r2SCAN+D4 predicts that α-As2Te3 (C2/m) has an electron effective mass of 0.19 mₑ. Experiment gives it an electron mass of 0.36 m_e (300 K).